Relaxed structures from a DFT study of the aqueous equilibrium [Bi(C2H3O2)(H2O)6]²⁺ ⇌ [Bi(C2H3O2)(OH)(H2O)4]⁺ + H2O + H⁺; ligand, in any protonation state: acetate

They can include metastable forms and fragments. Learned potentials proposed many of the starting structures.

A dissolved species (1 Bi, 2 C, 10 H and 6 O atoms, charge +1, singlet), relaxed in B3LYP-D4 in a continuum of water:
19
pbc="F F F"
Bi 0.403 -0.717 -0.291
O -1.723 0.45 0.145
C -1.307 1.552 -0.332
C -2.225 2.735 -0.433
O -0.106 1.631 -0.75
H -2.995 2.697 0.348
H -2.726 2.691 -1.415
H -1.658 3.674 -0.378
O 2.148 -2.503 0.284
O 1.048 -0.113 1.63
O -0.972 -2.412 0.995
O 2.579 0.27 -1.116
H 2.268 -2.592 1.245
H 1.882 -3.387 -0.021
H 0.757 0.797 1.806
H -1.888 -2.106 1.105
H -1.041 -3.257 0.519
H 3.127 -0.39 -1.573
H 2.431 0.977 -1.767

A dissolved species (1 Bi, 2 C, 12 H and 7 O atoms, charge +1, singlet), relaxed in B3LYP-D4 in a continuum of water:
22
pbc="F F F"
Bi -0.061 -1.104 -0.016
O -0.837 1.022 -0.681
C -0.317 1.989 -1.351
C -1.125 3.264 -1.401
O 0.792 1.922 -1.932
H -0.68 3.992 -2.089
H -1.167 3.696 -0.387
H -2.159 3.039 -1.703
O 1.579 -0.526 -1.728
O -0.474 -2.709 1.999
O 1.138 -0.118 1.427
O 1.872 -2.812 0.107
O -2.058 -0.319 1.373
H 1.244 0.817 1.181
H 2.49 -0.619 -1.406
H 0.363 -3.055 2.353
H 1.552 -3.705 0.317
H -2.321 0.499 0.914
H 1.41 0.463 -1.868
H -0.888 -2.243 2.745
H 2.47 -2.582 0.837
H -2.826 -0.911 1.311

A dissolved species (1 Bi, 2 C, 14 H and 8 O atoms, charge +1, singlet), relaxed in B3LYP-D4 in a continuum of water:
25
pbc="F F F"
Bi 0.033 -0.378 0.854
O 0.757 1.729 -1.951
C -0.022 0.793 -2.261
C -0.418 0.573 -3.7
O -0.509 -0.036 -1.408
H -0.162 1.442 -4.319
H 0.128 -0.308 -4.077
H -1.492 0.352 -3.772
O 0.324 0.74 3.202
O -2.06 -0.123 1.204
O 2.614 0.106 -0.38
O -0.385 -2.227 2.691
O -0.397 -2.636 -0.251
O 0.212 2.089 0.618
H -0.008 0.152 3.899
H -0.213 1.547 3.276
H -2.493 0.231 0.41
H 3.166 0.583 0.258
H 2.256 0.8 -0.966
H 0.286 -2.2 3.392
H -1.227 -2.057 3.146
H -0.873 -3.236 0.347
H -0.966 -2.537 -1.032
H 0.503 2.16 -0.334
H 0.942 2.441 1.154

A dissolved species (1 Bi, 2 C, 8 H and 5 O atoms, charge +1, singlet), relaxed in B3LYP-D4 in a continuum of water:
16
pbc="F F F"
Bi -0.174 0.306 1.401
O 0.197 1.01 -0.85
C 0.978 0.039 -1.116
C 1.643 -0.066 -2.452
O 1.2 -0.823 -0.206
H 1.028 0.407 -3.229
H 1.853 -1.115 -2.699
H 2.602 0.475 -2.391
O -1.839 -0.836 0.79
O 0.402 -1.863 2.502
O -1.795 2.22 1.219
H -2.396 -0.325 0.178
H 0.156 -2.635 1.962
H -1.359 3.075 1.058
H -2.427 2.113 0.487
H -0.068 -1.981 3.345

A dissolved species (1 Bi, 2 C, 8 H and 5 O atoms, charge +1, singlet), relaxed in B3LYP-D4 in a continuum of water:
16
pbc="F F F"
Bi -0.176 0.304 1.393
O 0.188 0.995 -0.862
C 0.976 0.027 -1.123
C 1.641 -0.078 -2.46
O 1.205 -0.827 -0.209
H 0.999 0.345 -3.244
H 1.903 -1.12 -2.683
H 2.57 0.515 -2.418
O -1.837 -0.845 0.784
O 0.393 -1.859 2.509
O -1.798 2.215 1.198
H -2.388 -0.34 0.161
H 0.046 -2.631 2.029
H -1.354 3.076 1.107
H -2.374 2.14 0.418
H 0.008 -1.917 3.4

A dissolved species with 12 outer waters (1 Bi, 2 C, 34 H and 18 O atoms, charge +1, singlet), relaxed in B3LYP-D4 in a continuum of water:
55
pbc="F F F"
Bi -0.743 -0.17 -1.552
O -2.759 1.04 -0.666
C -2.441 2.174 -1.147
C -3.324 3.366 -0.917
O -1.354 2.286 -1.791
H -4.379 3.064 -0.872
H -3.167 4.127 -1.692
H -3.05 3.8 0.059
O 0.932 -2.015 -1.481
O 0.2 0.379 0.267
O -2.067 -1.834 -0.297
O 1.216 0.972 -2.564
H 1.176 -2.34 -0.574
H 0.493 -2.797 -1.918
H -0.227 1.172 0.689
H -2.489 -1.445 0.505
H -1.662 -2.7 -0.037
H 1.874 0.331 -2.931
H 0.905 1.561 -3.293
O -1.406 0.507 3.583
H -0.643 -0.068 3.35
H -2.12 0.206 2.977
O 2.863 -1.087 -3.202
H 2.312 -1.555 -2.531
H 3.75 -1.031 -2.813
O 3.203 0.218 2.984
H 3.205 0.571 2.064
H 3.94 -0.411 3.017
O 2.718 1.264 0.487
H 3.2 1.308 -0.351
H 1.817 0.895 0.275
O -3.257 -0.285 1.648
H -4.189 -0.437 1.864
H -3.253 0.376 0.918
O -0.932 -4.238 0.257
H -0.058 -3.978 0.64
H -1.341 -4.855 0.881
O 1.405 -3.089 0.973
H 1.227 -2.382 1.652
H 2.255 -3.493 1.203
O -0.739 2.489 1.709
H -0.945 1.918 2.484
H 0.142 2.887 1.891
O 1.855 3.493 1.886
H 2.268 3.454 2.762
H 2.263 2.752 1.379
O -0.429 -4.126 -2.44
H -0.683 -4.39 -1.526
H 0.101 -4.861 -2.782
O 0.743 -0.996 2.51
H 1.603 -0.602 2.79
H 0.525 -0.517 1.665
O -0.114 2.708 -4.215
H -0.693 2.798 -3.427
H 0.274 3.586 -4.348

A dissolved species with 12 outer waters (1 Bi, 2 C, 36 H and 19 O atoms, charge +1, singlet), relaxed in B3LYP-D4 in a continuum of water:
58
pbc="F F F"
Bi -1.464 -1.505 -0.292
O -1.883 0.867 -0.916
C -1.68 1.571 -1.966
C -1.984 3.048 -1.862
O -1.235 1.103 -3.046
H -1.863 3.548 -2.831
H -1.299 3.5 -1.128
H -3.008 3.195 -1.487
O -0.536 -1.335 -2.532
O -1.378 -2.986 1.764
O 0.25 -0.635 0.627
O 0.042 -3.47 -0.854
O -3.084 -0.562 1.485
H 0.73 -0.02 0.016
H 0.445 -1.464 -2.504
H -0.553 -3.525 1.805
H 0.789 -3.165 -1.413
H -3.037 0.426 1.505
H -0.73 -0.398 -2.838
H -1.371 -2.424 2.574
H 0.459 -3.872 -0.054
H -2.757 -0.818 2.376
O -4.106 4.306 1.292
H -4.994 4.14 1.645
H -3.774 5.054 1.814
O 1.027 -4.251 1.556
H 1.417 -5.06 1.918
H 1.635 -3.499 1.773
O 2.069 -2.124 -2.357
H 2.345 -1.678 -3.196
H 2.648 -1.734 -1.663
O -2.476 2.076 1.433
H -2.244 1.827 0.506
H -3.056 2.871 1.386
O -0.224 1.048 2.676
H -0.054 0.41 1.931
H -1.022 1.536 2.371
O 2.279 -1.881 1.802
H 1.474 -1.416 1.43
H 2.438 -1.485 2.672
O -1.569 -1.118 3.752
H -1.035 -0.303 3.581
H -1.747 -1.149 4.703
O 1.881 1.1 -0.737
H 2.651 0.502 -0.608
H 1.903 1.746 0.01
O 3.655 -0.978 -0.375
H 4.62 -1.059 -0.368
H 3.333 -1.338 0.488
O 2.689 -0.568 -4.527
H 2.215 -0.788 -5.343
H 2.247 0.251 -4.182
O 1.652 2.746 1.467
H 2.448 2.834 2.013
H 1.033 2.195 2.003
O 1.525 1.644 -3.402
H 1.706 1.516 -2.439
H 0.553 1.548 -3.456

A dissolved species with 12 outer waters (1 Bi, 2 C, 40 H and 21 O atoms, charge +1, singlet), relaxed in B3LYP-D4 in a continuum of water:
64
pbc="F F F"
Bi 0.088 -0.117 -0.093
O -1.649 -1.757 -0.021
C -1.581 -3.043 -0.004
C -2.891 -3.757 0.252
O -0.532 -3.698 -0.158
H -2.814 -4.826 0.014
H -3.143 -3.646 1.319
H -3.702 -3.294 -0.328
O 0.798 -1.422 -2.458
O -1.545 0.48 -1.829
O -1.257 1.27 0.975
O 0.217 -1.399 2.117
O 2.849 -1.191 0.086
O 0.989 1.881 -1.414
O 1.734 1.317 1.684
H 1.325 -2.195 -2.159
H 1.433 -0.791 -2.882
H -1.69 -0.268 -2.461
H -2.437 0.684 -1.445
H -2.089 0.793 1.173
H -0.465 -1.093 2.763
H 1.089 -1.283 2.551
H 3.45 -0.669 -0.492
H 2.701 -2.057 -0.352
H 0.361 2.618 -1.649
H 1.772 2.299 -0.985
H 2.236 0.63 2.178
H 1.118 1.703 2.345
O 3.255 2.624 -0.071
H 3.556 3.516 0.156
H 2.791 2.261 0.727
O 1.955 -3.482 -1.092
H 2.272 -4.36 -1.348
H 1.051 -3.601 -0.699
O -1.739 -0.403 3.797
H -1.83 -0.732 4.704
H -1.345 0.498 3.87
O -2.444 3.388 -0.077
H -1.928 2.651 0.366
H -2.613 4.052 0.608
O 2.882 -0.945 2.711
H 3.08 -1.167 1.762
H 3.654 -1.193 3.24
O -0.663 3.907 -2.046
H -1.376 3.805 -1.365
H -1.1 3.751 -2.897
O 4.378 0.535 -1.433
H 4.138 1.359 -0.944
H 5.346 0.501 -1.447
O 2.393 0.571 -3.411
H 3.218 0.499 -2.884
H 1.835 1.151 -2.844
O -0.418 1.99 3.328
H -0.706 2.882 3.574
H -0.803 1.808 2.414
O -3.482 -0.475 1.555
H -3.051 -0.494 2.435
H -2.914 -1.056 0.995
O -1.663 -1.686 -3.484
H -1.695 -1.483 -4.431
H -0.7 -1.723 -3.254
O -4.006 1.161 -0.776
H -3.687 2.055 -0.531
H -4.003 0.669 0.069

A dissolved species (1 Bi, 2 C, 15 H and 8 O atoms, charge +2, singlet), relaxed in B3LYP-D4 in a continuum of water:
26
pbc="F F F"
Bi 0.461 -0.113 -0.25
O -2 -0.115 -0.001
C -1.947 0.552 1.076
C -3.192 0.879 1.846
O -0.808 0.921 1.52
H -4.071 0.874 1.19
H -3.087 1.846 2.356
H -3.324 0.1 2.616
O -0.076 -2.273 0.959
O 2.592 -0.148 -1.8
O 2.254 -0.585 1.512
O -0.357 -1.555 -2.205
O 1.618 2.103 0.157
O -0.346 1.545 -1.91
H -0.881 -2.69 0.608
H 0.624 -2.939 0.855
H 3.055 -1 -1.738
H 2.34 -0.071 -2.735
H 1.886 -0.964 2.328
H 2.707 0.229 1.789
H -1.254 -1.896 -2.051
H 0.197 -2.345 -2.326
H 2.585 2.016 0.108
H 1.434 2.439 1.05
H 0.376 2.074 -2.291
H -0.785 1.117 -2.664

A dissolved species (1 Bi, 2 C, 17 H and 9 O atoms, charge +2, singlet), relaxed in B3LYP-D4 in a continuum of water:
29
pbc="F F F"
Bi 0.126 -0.548 -0.56
O 0.478 1.224 0.927
C -0.307 1.657 1.853
C 0.168 2.886 2.592
O -1.4 1.116 2.141
H 1.136 2.669 3.069
H 0.333 3.703 1.873
H -0.559 3.198 3.352
O 0.018 -3.129 -0.831
O 2.433 -0.626 -1.626
O 0.362 1.48 -2.094
O -2.137 0.592 -0.707
O -1.196 -1.436 1.361
O 1.781 -1.515 1.121
O -0.769 -1.18 -2.918
H 0.422 -3.416 -1.666
H 0.969 2.137 -1.715
H -1.408 -1.911 -2.895
H 1.283 -1.868 1.878
H 2.644 0.157 -2.161
H -2.343 0.875 0.205
H -2.028 -1.842 1.067
H 2.335 -0.809 1.494
H -2.84 -0.033 -0.949
H -1.444 -0.57 1.786
H 3.159 -0.707 -0.985
H -0.501 1.927 -2.129
H -1.237 -0.445 -3.348
H 0.521 -3.585 -0.137

A dissolved species (1 Bi, 2 C, 13 H and 7 O atoms, charge +2, singlet), relaxed in B3LYP-D4 in a continuum of water:
23
pbc="F F F"
Bi -0.624 0.779 0.235
O -0.097 -1.296 -0.89
C 1.03 -1.382 -0.316
C 1.979 -2.498 -0.616
O 1.351 -0.462 0.513
H 2.583 -2.739 0.268
H 1.437 -3.38 -0.979
H 2.658 -2.15 -1.413
O -1.703 -1.026 1.542
O -0.303 1.144 2.724
O 1.076 2.667 0.467
O -2.766 0.276 -1.104
O 0.165 1.381 -2.056
H -2.69 -0.553 -1.606
H -0.231 0.808 -2.735
H -2.397 -0.691 2.135
H 0.28 1.89 2.942
H 1.598 2.799 -0.343
H -2.14 -1.68 0.97
H 1.73 2.49 1.164
H -2.941 0.96 -1.773
H -0.078 2.289 -2.307
H 0.082 0.375 3.178

A dissolved species (1 Bi, 2 C, 15 H and 8 O atoms, charge +2, singlet), relaxed in B3LYP-D4 in a continuum of water:
26
pbc="F F F"
Bi -0.081 0.527 -0.044
O 0.796 -1.546 0.98
C 0.296 -2.275 0.07
C 0.461 -3.766 0.1
O -0.377 -1.723 -0.864
H 0.437 -4.18 -0.916
H 1.39 -4.043 0.615
H -0.388 -4.186 0.665
O -2.466 0.499 -0.874
O 0.067 1.206 -2.503
O 2.304 0.291 -0.868
O -1.587 0.09 1.878
O 1.235 1.368 1.986
O -0.914 3.015 0.198
H -2.608 -0.194 -1.541
H -2.391 0.636 1.85
H 0.611 0.592 -3.026
H 1.881 0.712 2.299
H -0.225 3.648 -0.066
H 2.894 -0.013 -0.158
H -1.102 3.227 1.127
H -1.159 0.295 2.727
H -0.809 1.194 -2.924
H 1.76 2.158 1.774
H -2.705 1.332 -1.315
H 2.679 1.135 -1.171

A dissolved species (1 Bi, 2 C, 15 H and 8 O atoms, charge +2, singlet), relaxed in B3LYP-D4 in a continuum of water:
26
pbc="F F F"
Bi -0.078 0.524 -0.038
O 0.794 -1.552 0.987
C 0.297 -2.279 0.074
C 0.465 -3.769 0.096
O -0.376 -1.725 -0.86
H 0.497 -4.169 -0.926
H 1.365 -4.051 0.656
H -0.413 -4.2 0.606
O -2.468 0.49 -0.858
O 0.06 1.202 -2.497
O 2.304 0.284 -0.866
O -1.578 0.106 1.895
O 1.258 1.36 1.979
O -0.929 3.008 0.201
H -2.616 -0.215 -1.511
H -2.38 0.656 1.861
H 0.629 0.612 -3.018
H 1.91 0.705 2.281
H -0.226 3.646 -0.005
H 2.926 0.14 -0.133
H -1.175 3.198 1.122
H -1.148 0.32 2.741
H -0.813 1.158 -2.922
H 1.776 2.155 1.769
H -2.707 1.316 -1.312
H 2.623 1.081 -1.322

A dissolved species with 12 outer waters (1 Bi, 2 C, 39 H and 20 O atoms, charge +2, singlet), relaxed in B3LYP-D4 in a continuum of water:
62
pbc="F F F"
Bi 0.001 -0.059 -0.349
O 0.655 -2.508 0.31
C 0.246 -2.956 -0.792
C 0.328 -4.411 -1.141
O -0.267 -2.142 -1.644
H 0.843 -4.525 -2.107
H 0.85 -4.98 -0.362
H -0.695 -4.8 -1.265
O -2.254 0.343 -1.391
O 0.532 1.086 -2.561
O 2.443 -0.478 -0.987
O -1.629 -0.843 1.329
O 1.402 0.466 1.769
O -0.53 2.368 0.256
H -2.566 -0.489 -1.841
H -2.484 -0.362 1.221
H 0.686 0.338 -3.2
H 2.197 -0.125 1.771
H 0.35 2.742 0.509
H 2.93 -0.775 -0.182
H -1.08 2.372 1.093
H -1.301 -0.572 2.23
H -0.258 1.578 -2.896
H 1.748 1.374 1.592
H -2.193 1.038 -2.096
H 2.822 0.398 -1.218
O 2.49 -3.65 1.957
H 2.126 -3.758 2.848
H 1.728 -3.365 1.397
O -0.323 -0.979 6.027
H 0.457 -0.684 6.525
H -0.223 -1.942 5.97
O -1.796 2.321 -3.173
H -1.849 3.153 -2.632
H -2.226 2.494 -4.023
O 2.061 2.949 0.824
H 2.459 3.751 1.193
H 2.466 2.805 -0.068
O 2.849 2.187 -1.66
H 2.016 1.987 -2.151
H 3.45 2.611 -2.291
O 0.881 -1.179 -3.985
H 0.307 -1.299 -4.756
H 0.463 -1.703 -3.268
O -0.623 0.229 3.567
H 0.249 0.327 3.12
H -0.469 -0.207 4.438
O -3.786 0.786 0.804
H -4.705 0.486 0.748
H -3.415 0.738 -0.109
O -2.875 -2.049 -2.456
H -2.996 -2.08 -3.417
H -1.94 -2.308 -2.303
O -2.093 2.304 2.435
H -2.824 1.827 1.99
H -1.639 1.617 2.973
O -1.768 4.26 -1.327
H -1.294 3.639 -0.721
H -1.15 4.992 -1.474
O 3.517 -1.197 1.449
H 3.282 -2.119 1.729
H 4.414 -1.021 1.772

A dissolved species with 12 outer waters (1 Bi, 2 C, 41 H and 21 O atoms, charge +2, singlet), relaxed in B3LYP-D4 in a continuum of water:
65
pbc="F F F"
Bi 0.183 0.132 0.098
O 1.616 2.144 1.111
C 0.705 2.408 1.933
C 0.817 3.534 2.919
O -0.356 1.686 1.939
H 1.723 4.127 2.746
H -0.077 4.171 2.849
H 0.84 3.109 3.935
O 0.765 -2.394 -0.541
O 2.41 0.258 -1.071
O -0.107 2.291 -1.167
O -2.383 0.563 -0.191
O -1.065 -1.468 1.694
O 1.726 -0.597 1.937
O -0.519 -0.514 -2.432
H 1.526 -2.424 -1.166
H 0.723 2.513 -1.654
H -1.011 -1.364 -2.352
H 1.668 -1.566 2.083
H 2.468 1.066 -1.64
H -2.716 1.177 0.511
H -1.918 -1.727 1.26
H 2.668 -0.397 1.709
H -2.84 -0.304 -0.059
H -1.296 -0.975 2.523
H 2.587 -0.535 -1.64
H -0.818 2.22 -1.839
H -1.183 0.152 -2.717
H 1.019 -2.886 0.269
O 1.23 -1.085 -4.477
H 0.789 -1.699 -5.084
H 0.544 -0.84 -3.809
O -2.976 2.433 1.695
H -3.495 2.144 2.461
H -2.038 2.326 1.968
O -1.559 -2.98 -1.777
H -0.691 -2.998 -1.303
H -1.582 -3.764 -2.345
O 3.398 3.859 -0.021
H 4.302 3.6 0.211
H 2.814 3.267 0.514
O 2.699 -2.044 -2.443
H 3.558 -2.446 -2.64
H 2.267 -1.827 -3.31
O 2.375 2.687 -2.233
H 2.862 3.216 -1.548
H 2.662 3.003 -3.102
O -3.213 -1.989 0.157
H -2.78 -2.485 -0.576
H -4.06 -2.444 0.375
O 4.172 0.156 1.021
H 4.821 -0.55 0.881
H 3.689 0.239 0.165
O 0.939 -3.239 2.053
H 0.054 -2.804 2.095
H 0.915 -4.004 2.645
O -2.294 1.558 -2.678
H -3.046 1.87 -3.202
H -2.638 1.254 -1.804
O -5.572 -3.266 0.774
H -6.345 -2.68 0.754
H -5.573 -3.637 1.671
O -1.48 0.095 3.876
H -1.019 0.808 3.382
H -0.883 -0.137 4.604

A dissolved species (1 Bi, 2 C, 10 H and 6 O atoms, charge +1, singlet), relaxed in B3LYP-D4 in a continuum of water:
19
pbc="F F F"
Bi 0.047 0.537 -0.738
O -0.973 -1.594 -0.062
C 0.088 -2.015 0.5
C 0.121 -3.368 1.148
O 1.112 -1.259 0.531
H 1.149 -3.747 1.21
H -0.525 -4.071 0.607
H -0.273 -3.26 2.173
O -2.373 0.767 -1.414
O 2.339 1.45 -0.169
O -0.219 3.041 -1.279
O -0.537 1.365 1.12
H -2.974 0.327 -0.79
H -2.646 1.701 -1.417
H 2.83 1.732 -0.96
H 2.897 0.771 0.248
H 0.358 3.325 -2.007
H 0.037 3.598 -0.523
H -0.46 0.699 1.823

A dissolved species (1 Bi, 2 C, 12 H and 7 O atoms, charge +1, singlet), relaxed in B3LYP-D4 in a continuum of water:
22
pbc="F F F"
Bi 0.463 -0.055 0.574
O -0.204 2.203 -1.143
C -0.938 1.345 -1.673
C -1.794 1.651 -2.875
O -0.998 0.135 -1.217
H -1.477 1.012 -3.714
H -2.843 1.403 -2.653
H -1.711 2.707 -3.162
O 2.683 -1.393 1.166
O 0.432 -0.43 3.213
O 1.847 -0.554 -1.466
O -1.696 0.716 1.593
O -0.266 -2.05 0.665
H 3.197 -0.941 1.856
H 2.443 -2.25 1.558
H 0.269 -1.369 3.4
H 1.312 -0.255 3.585
H 2.526 -1.211 -1.232
H 1.325 -0.956 -2.181
H -2.04 1.52 1.167
H -1.558 0.951 2.527
H -0.973 -2.18 0.013

A dissolved species (1 Bi, 2 C, 14 H and 8 O atoms, charge +1, singlet), relaxed in B3LYP-D4 in a continuum of water:
25
pbc="F F F"
Bi -0.178 -0.722 0.574
O 0.745 1.252 -0.313
C 0.418 1.921 -1.36
C 1.062 3.277 -1.514
O -0.407 1.511 -2.215
H 2.105 3.254 -1.167
H 0.512 3.988 -0.874
H 1.008 3.625 -2.553
O 0.324 0.892 2.482
O -0.008 -2.02 2.87
O -0.316 -1.119 -1.87
O -2.487 0.78 -0.303
O -0.862 -3.205 0.139
O 1.837 -1.438 0.521
H -0.785 -2.577 3.039
H 1.005 1.538 2.229
H -1.126 -1.603 -2.1
H -0.609 -3.761 0.894
H 2.387 -0.852 -0.025
H -2.047 1.089 -1.118
H -3.167 0.16 -0.609
H -0.444 -0.184 -2.194
H 0.685 0.414 3.248
H -0.39 -3.583 -0.622
H 0.741 -2.638 2.844

A dissolved species (1 Bi, 2 C, 8 H and 5 O atoms, charge +1, singlet), relaxed in B3LYP-D4 in a continuum of water:
16
pbc="F F F"
Bi -1.235 0.304 -0.637
O -0.2 -0.482 1.381
C 0.756 -1.048 0.761
C 1.791 -1.841 1.496
O 0.792 -0.951 -0.51
H 2.751 -1.807 0.966
H 1.449 -2.889 1.524
H 1.895 -1.482 2.528
O -0.484 0.407 -3.03
O -2.561 1.416 1.164
O -0.152 2.107 -0.481
H 0.451 0.656 -3.122
H -0.568 -0.448 -3.486
H -3.296 1.942 0.804
H -2.03 2.042 1.686
H 0.641 2.074 -1.043

A dissolved species with 12 outer waters (1 Bi, 2 C, 34 H and 18 O atoms, charge +1, singlet), relaxed in B3LYP-D4 in a continuum of water:
55
pbc="F F F"
Bi -0.289 -0.789 -1.896
O -0.653 -2.96 -0.721
C 0.554 -3.372 -0.75
C 0.915 -4.652 -0.05
O 1.43 -2.68 -1.343
H 1.889 -5.028 -0.388
H 0.132 -5.406 -0.204
H 0.969 -4.441 1.031
O -2.63 -0.737 -1.232
O 1.926 0.122 -2.464
O -1.023 1.538 -2.341
O 0.207 -0.059 0.042
H -2.9 -1.461 -0.617
H -2.994 0.118 -0.863
H 2.106 1.094 -2.394
H 2.632 -0.311 -1.916
H -0.476 2.001 -3.033
H -0.895 2.065 -1.516
H -0.392 -0.356 0.77
O 0.506 2.94 -4.065
H 0.78 2.457 -4.86
H 1.309 2.971 -3.494
O -3.69 1.527 -0.278
H -3.465 2.243 -0.891
H -3.233 1.761 0.568
O 1.333 -0.084 3.624
H 1.379 0.69 4.205
H 1.853 0.165 2.821
O -2.286 2.028 2.008
H -2.679 2.404 2.81
H -1.903 1.146 2.264
O -2.657 -2.537 3.078
H -3.488 -2.295 3.515
H -2.907 -2.745 2.145
O 2.557 0.45 1.199
H 1.701 0.233 0.738
H 2.664 1.41 1.03
O -3.064 -2.938 0.398
H -3.684 -3.61 0.075
H -2.173 -3.201 0.059
O 2.6 2.76 -2.288
H 2.569 3.001 -1.326
H 3.516 2.898 -2.57
O -1.125 -0.367 2.398
H -1.649 -1.138 2.726
H -0.3 -0.316 2.938
O 2.325 3.17 0.382
H 1.334 3.112 0.402
H 2.559 4.006 0.813
O -0.293 2.566 0.124
H -0.062 1.596 0.145
H -0.98 2.645 0.819
O 3.682 -1.148 -0.801
H 3.033 -1.881 -0.804
H 3.432 -0.602 -0.02

A dissolved species with 12 outer waters (1 Bi, 2 C, 36 H and 19 O atoms, charge +1, singlet), relaxed in B3LYP-D4 in a continuum of water:
58
pbc="F F F"
Bi 0.258 -0.183 0.096
O 0.085 1.77 -2.049
C -1.077 1.306 -2.163
C -2.081 1.928 -3.092
O -1.457 0.308 -1.45
H -2.744 1.163 -3.519
H -2.702 2.62 -2.499
H -1.581 2.497 -3.886
O 2.487 -1.7 0.773
O 0.6 -0.36 2.751
O 0.75 -1.471 -1.919
O -1.026 1.728 1.04
O -1.079 -1.743 0.751
H 2.885 -1.082 1.429
H 2.041 -2.399 1.298
H 0.649 -1.328 2.89
H 1.532 -0.041 2.842
H 1.721 -1.623 -1.996
H 0.295 -2.356 -2.001
H -0.425 2.518 1.036
H -1.284 1.571 1.984
H -1.57 -2.168 0.016
O -3.993 -0.456 -0.699
H -3.145 -0.071 -1.016
H -3.89 -0.479 0.277
O -3.244 -0.784 2.038
H -3.708 -1.519 2.468
H -2.427 -1.186 1.633
O -0.593 -3.762 -2.22
H -0.262 -4.479 -1.658
H -1.47 -3.521 -1.838
O -2.957 -2.957 -1.086
H -3.475 -3.597 -0.577
H -3.44 -2.093 -1.006
O 3.074 2.307 0.673
H 2.258 2.846 0.774
H 3.026 1.932 -0.241
O 0.641 -3.137 2.264
H 0.38 -3.987 2.648
H -0.11 -2.83 1.692
O -1.696 0.94 3.566
H -0.851 0.442 3.504
H -2.355 0.323 3.172
O 0.567 4.438 -1.78
H 0.347 3.507 -2.027
H -0.202 4.961 -2.053
O 0.719 3.79 0.847
H 0.671 4.549 1.447
H 0.634 4.156 -0.073
O 2.911 1.294 -1.893
H 3.125 0.337 -1.9
H 1.954 1.352 -2.08
O 3.198 0.345 2.46
H 3.929 0.485 3.08
H 3.199 1.117 1.824
O 3.45 -1.468 -1.72
H 3.312 -1.702 -0.771
H 4.145 -2.049 -2.061

A dissolved species with 12 outer waters (1 Bi, 2 C, 38 H and 20 O atoms, charge +1, singlet), relaxed in B3LYP-D4 in a continuum of water:
61
pbc="F F F"
Bi -0.289 -0.159 -0.486
O -0.769 2.54 -2.496
C -1.656 1.71 -2.815
C -2.725 2.077 -3.816
O -1.728 0.537 -2.304
H -2.999 1.208 -4.431
H -3.622 2.385 -3.254
H -2.403 2.913 -4.45
O 1.68 -1.953 -0.019
O -0.388 -0.867 1.91
O 0.674 -1.059 -2.786
O -2.219 0.951 0.451
O -1.538 -1.957 -0.621
H 2.419 -1.457 0.42
H 1.318 -2.578 0.634
H -0.429 -1.851 1.893
H 0.462 -0.655 2.381
H 1.308 -1.815 -2.73
H -0.112 -1.393 -3.275
H -2.115 1.249 1.397
H -2.972 0.303 0.444
H -1.619 -2.22 -1.555
O 0.623 2.151 0.793
H 0.629 2.185 1.776
H 0.068 2.911 0.493
O 3.578 -0.333 0.992
H 3.456 0.46 0.396
H 4.523 -0.548 0.985
O 1.797 1.48 -2.963
H 1.498 0.547 -3.035
H 0.959 1.957 -2.777
O -2.054 1.884 2.974
H -2.498 1.287 3.596
H -1.116 1.919 3.276
O -1.845 -1.794 -3.651
H -2.056 -0.891 -3.318
H -2.185 -1.836 -4.557
O -3.921 -1.143 0.303
H -4.567 -1.1 -0.417
H -3.11 -1.565 -0.094
O 0.627 2.033 3.551
H 1.084 2.695 4.089
H 1.186 1.213 3.561
O 2.999 1.81 -0.488
H 2.177 2.029 0.016
H 2.663 1.64 -1.401
O 1.924 -0.274 3.178
H 2.194 -0.937 3.857
H 2.615 -0.28 2.475
O -0.393 -3.524 1.207
H -0.915 -3.131 0.456
H -0.94 -4.222 1.594
O 2.51 -3.044 -2.348
H 2.182 -3.948 -2.467
H 2.292 -2.806 -1.413
O -0.9 4.155 -0.285
H -1.802 4.15 0.072
H -0.957 3.646 -1.125
O 2.645 -2.142 5.06
H 1.939 -2.79 5.215
H 2.812 -1.753 5.933
